With DFT (r2SCAN), we obtain for tetragonal In6PtY (P4/mmm, no. 123) a reflectance at a wavelength of 450 nm of 66 %, a reflectance at a wavelength of 550 nm of 64 %, a reflectance at a wavelength of 633 nm of 63 % and a reflectance at a wavelength of 650 nm of 62 %. With DFT (r2SCAN), we obtain for hexagonal Zn6LaBa2 (P6/mmm, no. 191) a reflectance at a wavelength of 450 nm of 43 %, a reflectance at a wavelength of 550 nm of 62 %, a reflectance at a wavelength of 633 nm of 67 % and a reflectance at a wavelength of 650 nm of 68 %. With DFT (r2SCAN), we obtain for tetragonal ZnCu2Ir (I-4m2, no. 119) a reflectance at a wavelength of 450 nm of 56 %, a reflectance at a wavelength of 550 nm of 56 %, a reflectance at a wavelength of 633 nm of 61 % and a reflectance at a wavelength of 650 nm of 60 %. With r2SCAN+rVV10, we obtain for BaYPdSe3 (P21/m) a reflectance at a wavelength of 450 nm of 27 %, a reflectance at a wavelength of 550 nm of 23 %, a reflectance at a wavelength of 633 nm of 25 % and a reflectance at a wavelength of 650 nm of 24 %. Calculations on hexagonal AgCaSb (P-62m, no. 189) with DFT (r2SCAN) yield a reflectance at a wavelength of 450 nm of 51 %, a reflectance at a wavelength of 550 nm of 50 %, a reflectance at a wavelength of 633 nm of 44 % and a reflectance at a wavelength of 650 nm of 43 %. With r2SCAN+rVV10, we obtain for monoclinic Bi2Pt2Te (P21/m, no. 11) a reflectance at a wavelength of 450 nm of 56 %, a reflectance at a wavelength of 550 nm of 56 %, a reflectance at a wavelength of 633 nm of 59 % and a reflectance at a wavelength of 650 nm of 59 %. With DFT (r2SCAN), we obtain for hexagonal Ga2Ni4TiSc (P-6m2, no. 187) a reflectance at a wavelength of 450 nm of 55 %, a reflectance at a wavelength of 550 nm of 54 %, a reflectance at a wavelength of 633 nm of 51 % and a reflectance at a wavelength of 650 nm of 50 %. With r2SCAN+rVV10, we obtain for monoclinic Bi5S7 (C2/m, no. 12) a reflectance at a wavelength of 450 nm of 48 %, a reflectance at a wavelength of 550 nm of 43 %, a reflectance at a wavelength of 633 nm of 38 % and a reflectance at a wavelength of 650 nm of 37 %.